Simulation summary

| compound | space group | system | theory | remark | specific surface energy [J/m²] | experiment |
|---|---|---|---|---|---|---|
| CoNiSi$_{4}$(11$\bar{2}$0) surface | R$\bar{3}$m, rhombohedral | 7.5 Å film | SevenNet-0 (machine-learned potential) | - | 1.0 | - |
| KF | Fm-3m | (001) surface, 16.0 Å film | r²SCAN | doubtful: it includes the strain energy of another functional's geometry | 0.2 | - |
| delta-AuSn(10$\bar{1}$0) surface | - | 15.0 Å film | PET-MAD-S 1.6 (machine-learned potential) | - | 0.7 | - |
| HfSiC$_{2}$(11$\bar{2}$0) surface | P6$_{3}$mc, hexagonal | 8.4 Å film | GGA-PBEsol | - | 1.7 | - |
| Mg3Zn2O5 | Immm | (010) surface, 6.4 Å film | LDA | - | 1.1 | - |
| β-silicon nitride(0001) surface | - | 5.8 Å film | GGA-PBE | doubtful: it includes the strain energy of another functional's geometry | 2.6 | Si3N4 (phase not stated): mean surface energy = 1.8 J/m² (clean powder surface) |
| NaH (sodium hydride) | Fm$\bar{3}$m, cubic | (110) surface, 6.8 Å film | GGA-PBEsol | doubtful: it includes the strain energy of another functional's geometry | 0.5 | - |
| InBAs$_{2}$(11$\bar{2}$0) surface | R3m, rhombohedral | 7.5 Å film | revPBE+D3(BJ) | - | 0.4 | - |
| Sc2Ni2In | P4/mbm | (100) surface, 3.5 Å film | PET-OMat-S (machine-learned potential) | - | 1.4 | - |
| YSc$_{3}$In$_{2}$N$_{6}$(100) surface | C2/m, monoclinic | 14.6 Å film | PET-OMat-S (machine-learned potential) | - | 2.0 | - |
| Sc$_{2}$Pt$_{3}$Si$_{2}$(010) surface | Pbam, orthorhombic | 13.0 Å film | MACE-MPA-0 (machine-learned potential) | - | 1.5 | - |
| NiIn2 | I4/mcm | (101) surface, 6.3 Å film | r²SCAN | doubtful: it includes the strain energy of another functional's geometry | 0.8 | - |
| orthorhombic copper diselenide(100) surface | - | 12.7 Å film | PET-MAD-S 1.6 (machine-learned potential) | - | 0.4 | - |
| anatase TiO2 | I41/amd | (110) surface, 4.0 Å film | LDA | - | 1.8 | TiO2 (anatase, I41/amd): mean surface energy = 0.74 J/m² (anhydrous surface) |
| vacancy-ordered double perovskite rubidium hexabromostannate(111) surface | Fm$\bar{3}$m, cubic | 6.4 Å film | GGA-PBE | - | 0.0 | - |
| PdNiSi2 | Pmc21 | (010) surface, 5.9 Å film | MACE-MPA-0 (machine-learned potential) | - | 1.7 | - |